Computed values

- LaPtAs [F-43m, no. 216]: r2SCAN+D4 density 9.42 g/cm³, energy above competing phases 527 meV/atom, states at Fermi level 0.08 per eV per atom